Simulation summary

r2SCAN gives Hf2RuZn (#123) a ρ(300 K) of 24.9 micro-ohm cm.